Simulation summary

Compound	Space group	System	Method	Remark	Result	experimental value
alpha-NaFeO2	R-3m	(11-20) surface, 9.2 Å film	GGA-PBE	not the ground state	largest local magnetic moment (spin contribution) 3.741 μ_B	-
Cd4HgTe5	Imm2	(100) surface, 4.7 Å film	GGA-PBE	-	IP 5.33 eV	-
wurtzite aluminum nitride(10-10)	-	8.0 Å film	LDA	-	IP 5.90 eV	AlN (P63mc): ionisation energy 9.5 eV (air-exposed epitaxial film, unchanged after sputter and anneal, synchrotron ARUPS)
Na₆ZnSn₂(010)	C2/m, #12	11.0 Å film	GGA-PBE	-	mean nearest-neighbour (NN) spacing 2.960 Å; film thickness (nucleus to nucleus) 8.628 Å; shortest interatomic distance 2.600 Å	-